Simulation summary

V6Ga2N [I4/mmm] by r²SCAN (remark: metallic, and in good metals electrons carry most of the heat) -> K/G 2.16, P-wave velocity VP 6.54 km/s, shear wave velocity 3.50 km/s, Debye velocity 3.91 km/s, Debye temperature (ΘD) 499 K, amorphous limit of the lattice thermal conductivity 1.4 W/(m K)
TiTa2S6 [C2/m] by r2SCAN+rVV10 (remark: metallic, and in good metals electrons carry most of the heat) -> K/G 1.75, P-wave velocity VP 3.80 km/s, shear wave velocity 2.17 km/s, Debye velocity 2.41 km/s, Debye temperature (ΘD) 265 K, amorphous limit of the lattice thermal conductivity 0.62 W/(m K)
CrMn₂SnN (chromium manganese tin nitride) [P4/mmm, tetragonal] by r²SCAN (remark: metallic, and in good metals electrons carry most of the heat) -> K/G 1.58, P-wave velocity VP 5.08 km/s, shear wave velocity 2.98 km/s, Debye velocity 3.30 km/s, Debye temperature (ΘD) 409 K, amorphous limit of the lattice thermal conductivity 1.1 W/(m K)
Ti-Pd-Au compound Ti₂Pd₃Au₂ [C2/m, monoclinic] by r²SCAN (remark: metallic, and in good metals electrons carry most of the heat) -> K/G 3.00, P-wave velocity VP 4.46 km/s, shear wave velocity 2.15 km/s, Debye velocity 2.41 km/s, Debye temperature (ΘD) 286 K, amorphous limit of the lattice thermal conductivity 0.77 W/(m K)
Ru9Al3B8 [P-62m] by r²SCAN (remark: metallic, and in good metals electrons carry most of the heat) -> K/G 2.06, P-wave velocity VP 7.44 km/s, shear wave velocity 4.04 km/s, Debye velocity 4.51 km/s, Debye temperature (ΘD) 612 K, amorphous limit of the lattice thermal conductivity 1.8 W/(m K)
Mg-Ag compound Mg₂Ag₃ [I4/mmm, tetragonal] by r²SCAN (remark: metallic, and in good metals electrons carry most of the heat) -> K/G 3.37, P-wave velocity VP 3.91 km/s, shear wave velocity 1.80 km/s, Debye velocity 2.03 km/s, Debye temperature (ΘD) 232 K, amorphous limit of the lattice thermal conductivity 0.61 W/(m K)
Ba₃Mn₂Ge₄O₁₄ [C2, monoclinic] by r2SCAN+U -> K/G 3.58, P-wave velocity VP 4.97 km/s, shear wave velocity 2.24 km/s, Debye velocity 2.53 km/s, Debye temperature (ΘD) 309 K, amorphous limit of the lattice thermal conductivity 0.88 W/(m K)
La₈Co₂N (lanthanum cobalt nitride) [C2/m, monoclinic] by r²SCAN (remark: metallic, and in good metals electrons carry most of the heat) -> K/G 2.17, P-wave velocity VP 2.52 km/s, shear wave velocity 1.35 km/s, Debye velocity 1.50 km/s, Debye temperature (ΘD) 145 K, amorphous limit of the lattice thermal conductivity 0.30 W/(m K)
MoNi2Pt2 [C2/m] by r²SCAN (remark: metallic, and in good metals electrons carry most of the heat) -> K/G 2.56, P-wave velocity VP 5.19 km/s, shear wave velocity 2.63 km/s, Debye velocity 2.95 km/s, Debye temperature (ΘD) 370 K, amorphous limit of the lattice thermal conductivity 1.0 W/(m K)
Mg9Si5 [R-3c] by r²SCAN -> K/G 1.45, P-wave velocity VP 7.37 km/s, shear wave velocity 4.41 km/s, Debye velocity 4.88 km/s, Debye temperature (ΘD) 541 K, amorphous limit of the lattice thermal conductivity 1.2 W/(m K)
Sc₆Te₃Se₂S [C2/m, monoclinic] by r²SCAN (remark: metallic, and in good metals electrons carry most of the heat) -> K/G 1.65, P-wave velocity VP 5.11 km/s, shear wave velocity 2.96 km/s, Debye velocity 3.28 km/s, Debye temperature (ΘD) 347 K, amorphous limit of the lattice thermal conductivity 0.77 W/(m K)
K₂U₃O₈(IO₃)₄ [P1̄, triclinic] by r²SCAN -> K/G 1.44, P-wave velocity VP 3.00 km/s, shear wave velocity 1.81 km/s, Debye velocity 2.00 km/s, Debye temperature (ΘD) 232 K, amorphous limit of the lattice thermal conductivity 0.56 W/(m K)
La₂FePt₃Ge₄ (lanthanum iron platinum germanide) [P4̄m2, tetragonal] by r²SCAN (remark: metallic, and in good metals electrons carry most of the heat) -> K/G 3.26, P-wave velocity VP 4.14 km/s, shear wave velocity 1.93 km/s, Debye velocity 2.18 km/s, Debye temperature (ΘD) 242 K, amorphous limit of the lattice thermal conductivity 0.62 W/(m K)
KCO₂N₃ [P2₁/c, monoclinic] by r²SCAN -> K/G 2.02, P-wave velocity VP 3.71 km/s, shear wave velocity 2.03 km/s, Debye velocity 2.26 km/s, Debye temperature (ΘD) 275 K, amorphous limit of the lattice thermal conductivity 0.72 W/(m K)
Ca-Sc-Ag compound Ca₃ScAg₄ [P4/mmm, tetragonal] by r²SCAN (remark: metallic, and in good metals electrons carry most of the heat) -> K/G 2.51, P-wave velocity VP 3.74 km/s, shear wave velocity 1.91 km/s, Debye velocity 2.14 km/s, Debye temperature (ΘD) 222 K, amorphous limit of the lattice thermal conductivity 0.51 W/(m K)
CoSn(BO₃)₂ [R3̄, rhombohedral] by r2SCAN+U -> K/G 2.05, P-wave velocity VP 7.41 km/s, shear wave velocity 4.03 km/s, Debye velocity 4.49 km/s, Debye temperature (ΘD) 628 K, amorphous limit of the lattice thermal conductivity 1.9 W/(m K)
Zr-Co-Ga compound Zr₂Co₃Ga₄ [Fmmm, orthorhombic] by r²SCAN (remark: metallic, and in good metals electrons carry most of the heat) -> K/G 2.16, P-wave velocity VP 5.14 km/s, shear wave velocity 2.75 km/s, Debye velocity 3.07 km/s, Debye temperature (ΘD) 372 K, amorphous limit of the lattice thermal conductivity 0.98 W/(m K)
Au2SbTe2 [P-3m1] by r2SCAN+rVV10 (remark: metallic, and in good metals electrons carry most of the heat) -> K/G 5.05, P-wave velocity VP 2.15 km/s, shear wave velocity 0.85 km/s, Debye velocity 0.97 km/s, Debye temperature (ΘD) 98 K, amorphous limit of the lattice thermal conductivity 0.25 W/(m K)
PdCu4Si [C2/m] by r²SCAN (remark: metallic, and in good metals electrons carry most of the heat) -> K/G 4.03, P-wave velocity VP 5.04 km/s, shear wave velocity 2.18 km/s, Debye velocity 2.46 km/s, Debye temperature (ΘD) 318 K, amorphous limit of the lattice thermal conductivity 0.99 W/(m K)
Sr5Ca3Mn5Ti3O24 [P1] by r2SCAN+U -> K/G 1.84, P-wave velocity VP 7.94 km/s, shear wave velocity 4.45 km/s, Debye velocity 4.95 km/s, Debye temperature (ΘD) 661 K, amorphous limit of the lattice thermal conductivity 1.9 W/(m K)
Zn(H₂PO₄)₂·2H₂O [P2₁/c, monoclinic] by r2SCAN+rVV10 -> K/G 2.09, P-wave velocity VP 5.74 km/s, shear wave velocity 3.10 km/s, Debye velocity 3.46 km/s, Debye temperature (ΘD) 501 K, amorphous limit of the lattice thermal conductivity 1.6 W/(m K)
Mn₃O₅ (manganese oxide) [P1̄, triclinic] by r2SCAN+U -> K/G 2.41, P-wave velocity VP 7.12 km/s, shear wave velocity 3.68 km/s, Debye velocity 4.12 km/s, Debye temperature (ΘD) 563 K, amorphous limit of the lattice thermal conductivity 1.7 W/(m K)
Eu-Ag-Bi compound EuAgBi [P6₃/mmc, hexagonal] by r2SCAN+rVV10 (remark: metallic, and in good metals electrons carry most of the heat) -> K/G 1.69, P-wave velocity VP 2.96 km/s, shear wave velocity 1.70 km/s, Debye velocity 1.89 km/s, Debye temperature (ΘD) 186 K, amorphous limit of the lattice thermal conductivity 0.39 W/(m K)
Hf-Co-Pt compound HfCoPt₂ [P4/mmm, tetragonal] by r²SCAN (remark: metallic, and in good metals electrons carry most of the heat) -> K/G 1.90, P-wave velocity VP 4.64 km/s, shear wave velocity 2.58 km/s, Debye velocity 2.87 km/s, Debye temperature (ΘD) 346 K, amorphous limit of the lattice thermal conductivity 0.89 W/(m K)